DFT results

PBEsol on HSE06 geometries predicts that a complex of substitutional Sb on the Ge site and a Ge vacancy in rutile germania in P42/mnm, #136 (charge -2, spin 1/2, about C1 symmetry, nucleus: Ge with 6 O at 1.85 to 1.91 Å, 1.91 Å from the atom with the most spin) has an e²qQ/h of ⁷³Ge of 10.6 MHz and a N↑ − N↓ in the atom's Voronoi cell of -0.006 electrons.